Computed values

Crystal; Space group; Case; Theory; Remark; Result
monoclinic ordered Cd₀.₅Zn₀.₅Cl₂; C2/m, #12; 2D sheet, layer count 2; HSE06@PBE; -; E_vac − E_VBM 8.85 eV
rhombohedral N₃Nb₂Ta; R32, #155; -; r²SCAN+D3(BJ)-ATM+SOC; -; mixing energy relative to TaN and NbN in the P-6m2 structure -0.830 meV/atom
tetragonal Al₅Cu₃Ni₂; P4/mmm, #123; (110) facet, slab thickness = 4.2 Å; GGA-PBE; -; "mean nearest-neighbour distance 2.510 Å; extent of the slab's atomic coordinates along the surface normal 2.257 Å; shortest interatomic distance 2.461 Å"
orthorhombic CoCuNi; Imm2, #44; (010) facet, slab thickness = 9.0 Å; GGA-PBE; -; work function φ 4.76 eV
BiSb3Te6; Pm; sheet, 2 layers; PBE+D3(BJ); -; energy of cleavage 0.45 J/m²
demicheleite-(I) (BiSI); Pnma; (010) surface, 6.2 Å film; GGA-PBEsol; -; surface energy 0.44 J/m²
rhombohedral BiSbSnTe₄; R3m, #160; 2D sheet, 1-layer slab; HSEsol; doubtful; CBM depth below vacuum 4.42 eV
trigonal C₆Si₅Sn; P3m1, #156; N on the C site (N(C)) (site 6 of 6), sublattice concentration 1/24; GGA-PBEsol; -; "length of lattice vector a 3.148 Å; unit cell dimension c 15.60 Å; mean dopant-site bond length (CN = 4) 2.026 Å; relative change in mean atomic volume -0.480 %"
orthorhombic BCo₂PW₂; Pmn2₁, #31; -; PW91; -; electronic density of states near the Fermi level (within about 0.4 eV) 0.616 states/eV per atom
Al₅GaSe₆; -; 2D sheet; LAK; doubtful; E_vac − E_VBM 6.06 eV
orthorhombic Ge₂Si₂TiW; F222, #22; -; GGA-PBEsol; -; "electronic density of states near the Fermi level (within about 0.2 eV) 0.398 states/eV per atom; Voigt–Reuss–Hill shear modulus 104.1 GPa; E_VRH 259.1 GPa; Poisson's ratio νH in the Hill approximation 0.244; longitudinal sound speed in the polycrystalline material 6.064 km/s; polycrystalline transverse sound velocity 3.527 km/s"
LaCu2In; Fm-3m; neutral In-on-La antisite, 32-atom cell; GGA-PBE; -; electronic density of states near the Fermi level (within about 0.4 eV) 0.427 states/eV per atom